With RPBE//rev-vdW-DF2, we obtain for the reaction CH3CH2OH* → CH2CH2OH* + H* on Mo(110) precovered with 2.3 acac per nm² (1.75 nm² cell, acac: acetylacetonate) (remark: the layer has a lower arrangement that the search missed; any barrier to entering the layer is left out) an energy of the transition state relative to the gas-phase reactant of 1.38 eV.
With r2SCAN meta-GGA, we obtain for an O atom (bonded to 1 In and 2 Ga; 3.90 Å from the defect) at interstitial H (charge -1; as a hydroxyl; nearest metals Ga at 2.4 Å, In at 2.7 Å, Ga at 2.8 Å, Ga at 3.1 Å and Ga at 3.2 Å) in amorphous In-Ga oxide (In:Ga = 1:2) (remark: not checked against measurements; a learned potential made the glass; metals trap two of the electrons, and in HSE06 such forms are almost never as stable as charge +1; includes a lasting rearrangement of the glass; without the cell's charged background, about 0.2 eV higher per unit of positive charge; with the core hole its sign may differ) an initial-state O 1s binding-energy shift (relative to its element's mean in the defect-free film) of 0.02 eV and an initial-state O 1s binding-energy shift (relative to the same atom without the defect) of -0.01 eV.
With HSE06 on r2SCAN geometries, we obtain for a Zn atom (bonded to 6 O; to 5 O without the defect; 2.76 Å from the defect) at interstitial H (charge -1; as a hydroxyl; nearest metals Zn at 2.4 Å, Zn at 2.5 Å, Zn at 2.7 Å, Zn at 2.8 Å and Zn at 2.8 Å) in amorphous indium-zinc oxide (1:5 In:Zn) (remark: such values missed their lab check; a learned potential made the glass; it may ionize in a larger cell; metals trap two of the electrons, and in HSE06 such forms are almost never as stable as charge +1) a quadrupole coupling C_Q of ⁶⁷Zn of -6.9 MHz.
With r2SCAN on HSE06 geometries, we obtain for Rh on Al's site in α-Al2O3 (R-3c) (charge -3, spin 1/2, about C1 symmetry, nucleus: Al with 3 O at 1.78 Å, 2.29 Å from the atom with the most spin) (remark: this charge is never the stable one) a quadrupole coupling eQVzz/h of ²⁷Al of 5.29 MHz and a net spin on the atom (in its Voronoi cell) of -0.031 electrons.